* rhombohedral YI₃(0001)/cubic GaP(111)B stack: r2SCAN+rVV10 work per unit area to separate the interface into two free surfaces 0.230 J m-2, minimum interfacial distance 2.94 Å, dipole-induced potential shift at the interface -0.861 eV
* hexagonal Ti₃SiC₂(0001)/orthorhombic Ca₂Si(001) Schottky contact: r2SCAN+rVV10 with HSE06 band edges (remark: this method failed a lab check: a barrier's change between two metals on one substrate) φBn 0.392 eV, φBp 0.284 eV
* cubic Al(110)/monoclinic Nb₂Se₃(101̄) stack: r2SCAN+rVV10 work per unit area to separate the interface into two free surfaces 0.889 J m-2, minimum interfacial distance 2.50 Å, contact potential difference Φ(Al) − Φ(Nb₂Se₃) -0.536 eV
* single-layer MoSe₂ supported on Sb(011̄2): r2SCAN+rVV10 with HSE06 band edges (remark: this method failed a lab check: a barrier's change between two contacts, against spectra) φBn 0.533 eV, φBp 1.27 eV
* Fm-3m Cu(100) on Pm-3m LaMg(100): r2SCAN+rVV10 work per unit area to separate the interface into two free surfaces 2.33 J m-2, minimum interfacial distance 2.81 Å, contact potential difference Φ(Cu) − Φ(LaMg) 2.06 eV
* hexagonal YbSi₂(112̄1)/cubic CsCl(110) Schottky contact: r2SCAN+rVV10 with HSE06 band edges (remark: this method failed a lab check: a barrier's change between two metals on one substrate) φBn 1.85 eV, φBp 4.74 eV
* cubic Au(111)/trigonal Ge₂Sb₂Te₅(0001) stack: r2SCAN+rVV10 (remark: this method failed a lab check: work of separation) work per unit area to separate the interface into two free surfaces 0.759 J m-2
* CaF₂(111) covered by CuPd(110): r2SCAN+rVV10 (remark: this method failed a lab check: a work of adhesion's change between two substrates) reversible work per unit area to separate the interface into two free surfaces 0.540 J m-2, interfacial work of adhesion (bounded above by 2γ of the metal) 0.539 J m-2, Young contact angle θY 136 deg
* orthorhombic ZrGe₂(010)/cubic LaP(100) stack: r2SCAN+rVV10 (remark: this method failed a lab check: work of separation) work per unit area to separate the interface into two free surfaces 1.50 J m-2
* cubic ScAs(100)/rhombohedral CaCO₃(101̄4) Schottky contact: r2SCAN+rVV10 with HSE06 band edges (remark: this method failed a lab check: a barrier's change between two metals on one substrate) φBn 2.91 eV, φBp 4.22 eV
* monoclinic MgGeO₃(110)/orthorhombic Rb₂S₃(110) heterointerface, fit 2: r2SCAN+rVV10 with HSE06 band edges valence band offset Ev(MgGeO₃) − Ev(Rb₂S₃) -2.76 eV, conduction band offset Ec(MgGeO₃) − Ec(Rb₂S₃) -0.567 eV
* SiC(110) [F4̄3m]/monoclinic ZrS₃(001) heterointerface, fit 2: r2SCAN+rVV10 with HSE06 band edges valence band offset Ev(SiC) − Ev(ZrS₃) 0.219 eV, conduction band offset Ec(SiC) − Ec(ZrS₃) 0.476 eV
* rhombohedral Sb(0001)/cubic MgSe(100) stack: r2SCAN+rVV10 minimum interfacial distance 3.17 Å, dipole-induced potential shift at the interface 0.103 eV
* cubic Mo(110)/cubic NbIr₃(110) stack: r2SCAN+rVV10 work per unit area to separate the interface into two free surfaces 5.71 J m-2, minimum interfacial distance 2.51 Å, contact potential difference Φ(Mo) − Φ(NbIr₃) 0.0462 eV
* LiCu₃ (space group I4/mmm, #139), (100) slab: r2SCAN surface energy γ 1.29 J m-2
* cubic Al(111)/orthorhombic Fe₃Al₂Si₄(010) stack: r2SCAN+rVV10 work per unit area to separate the interface into two free surfaces 2.37 J m-2, minimum interfacial distance 2.39 Å, contact potential difference Φ(Al) − Φ(Fe₃Al₂Si₄) 0.0179 eV
* tetragonal Nb₅Te₄(110)/tetragonal Ti₅Te₄(110) stack: r2SCAN+rVV10 work per unit area to separate the interface into two free surfaces 0.707 J m-2, minimum interfacial distance 2.74 Å, contact potential difference Φ(Nb₅Te₄) − Φ(Ti₅Te₄) 0.252 eV
* cubic LiGa(110)/tetragonal ZnSnSb₂(110) stack: r2SCAN+rVV10 minimum interfacial distance 2.50 Å, dipole-induced potential shift at the interface -0.220 eV
* 2D heterostructure HfSSe/SnS: r2SCAN+rVV10 with HSE06 band edges (remark: this method failed a lab check: barrier for holes) valence band offset Ev(SnS) − Ev(HfSSe) 0.897 eV
* cubic K₂O(111)/tetragonal BaTiO₃(110) stack, fit 2: r2SCAN+rVV10 work per unit area to separate the interface into two free surfaces 0.358 J m-2, minimum interfacial distance 2.65 Å, dipole-induced potential shift at the interface -1.48 eV
* tetragonal Ta₂B(101)/monoclinic SrNb₂O₆(010) Schottky contact: r2SCAN+rVV10 with HSE06 band edges (remark: this method failed a lab check: a barrier's change between two metals on one substrate) φBn 0.318 eV, φBp 4.19 eV
* rhombohedral TlBiS₂(101̄4)/cubic YNiSb(110) heterointerface: r2SCAN+rVV10 with HSE06 band edges valence band offset Ev(TlBiS₂) − Ev(YNiSb) -0.751 eV, conduction band offset Ec(TlBiS₂) − Ec(YNiSb) -0.755 eV
* hexagonal Ta₄AlC₃(0001)/hexagonal PtSn(101̄0) stack: r2SCAN+rVV10 work per unit area to separate the interface into two free surfaces 2.97 J m-2, minimum interfacial distance 2.67 Å, contact potential difference Φ(Ta₄AlC₃) − Φ(PtSn) 0.379 eV
* monoclinic TaTe₂(201̄)/orthorhombic Zn₂PN₃(100) Schottky contact, fit 2: r2SCAN+rVV10 with HSE06 band edges (remark: this method failed a lab check: a barrier's change between two metals on one substrate) φBn 3.26 eV, φBp 0.951 eV
* P63/mmc La(0001) on Fm-3m CaF2(111): r2SCAN+rVV10 minimum interfacial distance 2.59 Å, dipole-induced potential shift at the interface 1.44 eV
* ZrZn₂Sn (space group P4/mmm, #123): r2SCAN net magnetic moment μ 0.00 μ_B/atom
* Fm-3m Pt(111) on P-421c Pd4Se(001), fit 4: r2SCAN+rVV10 work per unit area to separate the interface into two free surfaces 3.29 J m-2, minimum interfacial distance 2.56 Å, contact potential difference Φ(Pt) − Φ(Pd₄Se) 0.906 eV
* monoclinic TaON(100)/cubic Ca₂Ta₂O₇(100) heterointerface: r2SCAN+rVV10 with HSE06 band edges valence band offset Ev(TaON) − Ev(Ca₂Ta₂O₇) -1.58 eV, conduction band offset Ec(TaON) − Ec(Ca₂Ta₂O₇) -2.22 eV
* hexagonal LaSeF(101̄0)/cubic Ge(100) stack: r2SCAN+rVV10 work per unit area to separate the interface into two free surfaces 0.388 J m-2, minimum interfacial distance 2.16 Å, dipole-induced potential shift at the interface -0.709 eV
* 2D heterostructure SrFI/In2Se3-oct: r2SCAN+rVV10 with HSE06 band edges (remark: this method failed a lab check: barrier for holes) valence band offset Ev(In₂Se₃-oct) − Ev(SrFI) 0.327 eV
* Pnma TiB(101) on R-3m PdCoO2(0001): r2SCAN+rVV10 work per unit area to separate the interface into two free surfaces 5.70 J m-2, minimum interfacial distance 2.29 Å, contact potential difference Φ(TiB) − Φ(PdCoO₂) -0.604 eV
* Pm-3m ScAl3(110) on P42/nmc HfO2(100), fit 2: r2SCAN+rVV10 minimum interfacial distance 1.82 Å, dipole-induced potential shift at the interface 1.39 eV